Simulation summary

tetragonal GaInPAs [I-4m2]
functional: DFT (PBEsol)
remark: doubtful: the gap is so narrow that the bands may be crossed or inverted
calculated E_gap: 0.1 eV